{"compound": "a-HfO2 with a surface OH coverage of 6.7 per nm²", "system": "reaction O-H* + Hf(NMe2)4 → O-Hf(NMe2)3* + HNMe2 (Hf(NMe2)4 = tetrakis(dimethylamido)hafnium) at a full inhibitor layer of benzoic acid (bound by PhCOOH + OH* → C7H5O2* + H2O; 5.0 per nm²), less one molecule per cell,, simulation cell cross-section 1.19 nm²", "method": "r2SCAN+rVV10", "remark": "not checked against measurements; a surface atom is drawn up, over an unknown barrier; includes a rearrangement of the surface; one patch of a glass that a learned potential made; other bonds change too; the inhibitors move aside, over an unknown barrier", "reaction energy (from the separated reactants to the separated products) [eV]": 0.60}
{"compound": "bare TiN(100)", "system": "bis(ethylcyclopentadienyl)ruthenium adsorbed on a full inhibitor layer of pentanenitrile (bound by BuCN → C5H8N* + ½ H2; 2.8 per nm²), 1.78 nm² cell", "method": "optB88-vdW//r2SCAN+rVV10", "remark": "not checked against measurements", "molecular adsorption energy (negative if bound) [eV]": -1.09}